Computed values

According to DD-PBE0 on HSE06 geometries, a C–S defect pair (C_Si–S_Si) in diamond cubic Si [Fd-3m, cubic] (charge +1, spin 1/2, about C3v symmetry, nucleus: Si with 1 C at 1.91 Å and 3 Si at 2.37 to 2.41 Å, 1.91 Å from the atom with the most spin, mean of 3 alike) (remark: sensitive to the k-mesh; rough, as it's sensitive to the k-mesh; the isotropic part lacks core polarization) has a Si-29 contact hyperfine constant of 22.1 MHz and an anisotropic part b of the silicon-29 hyperfine interaction (where A∥ = a + 2b) of 0.38 MHz.